DFT results

- SnSi (space group I-4m2): PET-OMAD-S (machine-learned potential) enthalpy of mixing ΔH_mix with respect to pure I41/amd tin and I41/amd silicon 193.1 meV atom⁻¹